Computed values

gaseous GaF(NMe2)2 | RPBE//r2SCAN+rVV10 (remark: only r2SCAN+rVV10 has a lab check's verdict) | dimerisation energy (per dimer, negative if bound): -1.20 eV